With PET-OMat-S (machine-learned potential), we obtain for Sc$_{2}$MnIr$_{3}$ (space group No. 164) an elastic constant C44 of 70.68 GPa, a Poisson's ratio (Hill average) of 0.296, a longitudinal speed of sound in a polycrystal of 4.662 km/s, a transverse speed of sound in a polycrystal of 2.510 km/s and an elastic Debye temperature of 331.7 K. Calculations on Co$_{2}$Pt$_{7}$ (space group No. 162) with EAM (force field) yield an elastic constant C44 of 69.49 GPa, a Poisson's ratio (Hill average) of 0.375, a longitudinal speed of sound in a polycrystal of 4.434 km/s, a transverse speed of sound in a polycrystal of 1.985 km/s and an elastic Debye temperature of 276.0 K.